First-principles data

crystal  space group  system  theory  remark  result
hexagonal ZnSe  -  -1% biaxial strain in the (0001) plane  PET-MAD-S 1.6 (machine-learned potential)  -  strain energy 1.790 meV/atom; half-trace of the in-plane stress tensor (compression negative) -1.280 GPa
Na6PBi  P-6m2  +2.25% biaxial strain in the (0001) plane, other dimensions held  DFT (PBEsol)  without LO-TO splitting  highest phonon wavenumber at q = 0 (without LO–TO splitting) 214 1/cm
Nb2Pd3Se8  No. 55  -  r2SCAN meta-GGA  -  harmonic mean of the directional hole effective masses 0.740 m_0
Pb2SbBr  No. 156  -  PET-MAD-S 1.6 (machine-learned potential)  -  second-order elastic constant C11 30.42 GPa; second-order elastic constant C12 18.93 GPa; second-order elastic constant C13 17.81 GPa; second-order elastic constant C33 36.37 GPa; second-order elastic constant C44 -14.67 GPa
Hf2BaSrO6  No. 123  -  r2SCAN meta-GGA  -  electron effective mass m* 0.49 m_0
W2Sn2S3Se5  Pm  -  optB88-vdW  doubtful: it includes the strain energy of another functional's geometry  ΔE_f -0.30 eV per atom
cubic PbRbBr3  -  at 6 GPa  GW (G₀W₀@PBE)  -  calculated band gap E_g 1.58 eV
ordered Si0.375Ge0.625  No. 6  -  r2SCAN meta-GGA  -  density 4.281 g/cm^3; avg. NN distance r_NN 2.400 Å; unit-cell edge length a 6.830 Å; b 3.945 Å; c-axis length 6.832 Å; β angle of the conventional unit cell 109.5 deg